Computed values

Task: estimate the HSE06 result for Cs5RbZnFeO5 (Cm).
Answer: theoretical least direct gap 2.64 eV

Q: What does r²SCAN give for Ba2AuGe3 (P-6m2, hexagonal)?
A: The plasma frequency is 3.92 eV, the rms Fermi velocity is 4.50 ×10⁵ m/s, the resistivity times mean free path is 17.6 ×10⁻¹⁶ Ω m², the lowest plasma frequency is 1.31 eV, the highest plasma frequency is 4.71 eV and the resistivity times mean free path along best axis is 12.9 ×10⁻¹⁶ Ω m².

Task: estimate the r²SCAN result for PbAcO2F (P21/m, monoclinic).
Answer: electrons per atom (filled shells, Pb 6s) 1.7, band centre from the valence band top (filled shells, Pb 6s) -5.85 eV, electrons per atom (filled shells, Pb 6p) 1.1, band centre from the valence band top (filled shells, Pb 6p) -2.25 eV, electrons per atom (filled shells, Ac 6d) 1.0 and band centre from the valence band top (filled shells, Ac 6d) -3.09 eV

Task: estimate the r²SCAN+rVV10 result for Ca5PbSe6 (C2/m, monoclinic).
Answer: volume 26.4 Å³/atom

Task: estimate the r²SCAN result for Na2N2O3·H2O (Pbcm).
Answer: electron density of states mass 15 m_e, effective density of conduction states at 300 K 1.4e+21 per cm³, distance to the next conduction band 0.00 eV, hole mass 4.7 m_e, hole density of states mass 5.3 m_e and effective density of valence states at 300 K 3e+20 per cm³

Task: estimate the r²SCAN result for Sc4NiAu2Zn (R-3m, rhombohedral).
Answer: volume 18.3 Å³/atom

Q: What does r²SCAN give for Pt2CuZn4 (P21/c, monoclinic)?
A: The reflectance (450 nm) is 53 %, the reflectance (550 nm) is 59 %, the reflectance (633 nm) is 62 % and the reflectance (650 nm) is 64 %.

Q: What does r²SCAN+U shifted to the HSE06 gap give for Cr2PaSbO8 (I-4m2, tetragonal)?
A: The theoretical onset above band gap is 0.16 eV, the onset of direct absorption at 10 per μm is 2.29 eV, the direct absorption at 589 nm is 8.8 per μm and the efficiency of an ideal solar cell 0.5 μm thick by direct absorption is 25.4 %.